## film of pyrochlore Gd2Sn2O7(110) on perovskite GdGaO3(100)
r²SCAN+rVV10 with HSE06 band edges results
remark: 4f levels left out
valence band discontinuity ΔEv (positive if higher in Gd2Sn2O7): 0.140 eV
conduction band discontinuity ΔEc (positive if higher in Gd2Sn2O7): -1.13 eV

## film of orthorhombic YF3(010) on cubic GaSb(110)
r²SCAN+rVV10 with HSE06 band edges results
valence band discontinuity ΔEv (positive if higher in YF3): -6.25 eV
conduction band discontinuity ΔEc (positive if higher in YF3): 3.45 eV

## film of tetragonal MgF2(101) on monoclinic La2Si2O7(001)
r²SCAN+rVV10 with HSE06 band edges results
valence band discontinuity ΔEv (positive if higher in MgF2): -2.38 eV
conduction band discontinuity ΔEc (positive if higher in MgF2): 0.308 eV

## film of half-Heusler ZrCoBi(110) on orthorhombic GeS(001)
r²SCAN+rVV10 with HSE06 band edges results
valence band discontinuity ΔEv (positive if higher in ZrCoBi): 0.331 eV
conduction band discontinuity ΔEc (positive if higher in ZrCoBi): -0.0618 eV

## film of rhombohedral RbLaSe2(10-14) on tetragonal CuGaS2(101)
r²SCAN+rVV10 with HSE06 band edges results
valence band discontinuity ΔEv (positive if higher in RbLaSe2): -0.480 eV
conduction band discontinuity ΔEc (positive if higher in RbLaSe2): 0.207 eV

## film of cubic NaCl(100) on orthorhombic BaTiO3(100), lattice match 3
r²SCAN+rVV10 with HSE06 band edges results
valence band discontinuity ΔEv (positive if higher in NaCl): -0.315 eV
conduction band discontinuity ΔEc (positive if higher in NaCl): 2.86 eV

## R3m KNO3(11-20) on P63/mmc MoS2(0001)
r²SCAN+rVV10 with HSE06 band edges results
valence band discontinuity ΔEv (positive if higher in KNO3): -1.96 eV
conduction band discontinuity ΔEc (positive if higher in KNO3): 1.65 eV

## film of cubic Cu3NbS4(100) on orthorhombic BaTiO3(100)
r²SCAN+rVV10 with HSE06 band edges results
valence band discontinuity ΔEv (positive if higher in Cu3NbS4): 1.09 eV
conduction band discontinuity ΔEc (positive if higher in Cu3NbS4): 0.155 eV